Computed values

Within optB88-vdW//rev-vdW-DF2, H-precovered Mo(321) (13.5 H per nm²) with adsorbed H2 (A = 1.11 nm²) (remark: the same calculation in rev-vdW-DF2 missed its lab check on clean surfaces; it may split as it lands) is found to have an adsorption energy penalty vs. the clean surface (positive = weaker binding) of 0.28 eV. O-precovered Ru(0001) (9.8 O per nm²) with adsorbed HF (A = 1.02 nm²) was studied in optB88-vdW//rev-vdW-DF2 (remark: the same calculation in rev-vdW-DF2 missed its lab check on clean surfaces; it binds differently on the clean surface), where its adsorption energy penalty vs. the clean surface (positive = weaker binding) equals -0.25 eV. Within optB88-vdW//rev-vdW-DF2, O-precovered Rh(111) (9.9 O per nm²) with adsorbed Rh(CH2CHCH)(CO)2 (A = 1.01 nm²) (remark: the same calculation in rev-vdW-DF2 missed its lab check on clean surfaces; the layer rearranges into a higher form than its reference, and a lower one may exist; the search may have missed a lower arrangement of the layer; it binds differently on the clean surface) is found to have an adsorption energy penalty vs. the clean surface (positive = weaker binding) of 2.38 eV.